Calculated properties

When Sc6Sb2AsSe3 (C2/m) is calculated with r2SCAN meta-GGA, the ρλ figure of merit along the worst transport axis is 27.6 ×10⁻¹⁶ Ω m².
We ran r2SCAN meta-GGA on TiFeGa5 (P4/mmm) and found that its ρλ figure of merit along the worst transport axis is 22.5 ×10⁻¹⁶ Ω m².
We ran r2SCAN meta-GGA on Ca2ZnSi2 (C2/m) and found that its ρλ figure of merit along the worst transport axis is 105 ×10⁻¹⁶ Ω m² and its spin polarization of the current is 26 %.
We ran r2SCAN meta-GGA on Ho3Rh3Ga8 (Immm) and found that its ρλ figure of merit along the worst transport axis is 29.7 ×10⁻¹⁶ Ω m².
We ran r2SCAN meta-GGA on Sc2Ni2Ge (Immm) and found that its ρλ figure of merit along the worst transport axis is 29.4 ×10⁻¹⁶ Ω m².
When Ba3Ag2In3 (C2/m) is calculated with r2SCAN meta-GGA, the ρλ figure of merit along the worst transport axis is 46.8 ×10⁻¹⁶ Ω m².
When Au2PtAl (P4mm) is calculated with r2SCAN meta-GGA, the ρλ figure of merit along the worst transport axis is 12.2 ×10⁻¹⁶ Ω m².
We ran r2SCAN meta-GGA on PdPtZn6 (P4/mmm) and found that its ρλ figure of merit along the worst transport axis is 9.12 ×10⁻¹⁶ Ω m².
When Sr5Ga5Bi (P-6m2) is calculated with r2SCAN meta-GGA, the ρλ figure of merit along the worst transport axis is 159 ×10⁻¹⁶ Ω m².
We ran r2SCAN meta-GGA on HfAgAu (P4/mmm) and found that its ρλ figure of merit along the worst transport axis is 93.3 ×10⁻¹⁶ Ω m² and its spin polarization of the current is -26 %.
We ran r2SCAN meta-GGA on Fe3Si (I4/mmm) and found that its ρλ figure of merit along the worst transport axis is 21.4 ×10⁻¹⁶ Ω m² and its spin polarization of the current is 53 %.
When CaMn2Al9 (P6/mmm) is calculated with r2SCAN meta-GGA, the ρλ figure of merit along the worst transport axis is 136 ×10⁻¹⁶ Ω m².
We ran r2SCAN meta-GGA on ErPdIn (P-62m) and found that its ρλ figure of merit along the worst transport axis is 25.1 ×10⁻¹⁶ Ω m².
We ran r2SCAN meta-GGA on Ba2ZnGa2 (C2/m) and found that its ρλ figure of merit along the worst transport axis is 33.7 ×10⁻¹⁶ Ω m².
We ran r2SCAN meta-GGA on Cs3ZnSn4 (Pmmn) and found that its ρλ figure of merit along the worst transport axis is 515 ×10⁻¹⁶ Ω m².
We ran r2SCAN meta-GGA on PdAsS (Pmn21) and found that its ρλ figure of merit along the worst transport axis is 18.7 ×10⁻¹⁶ Ω m².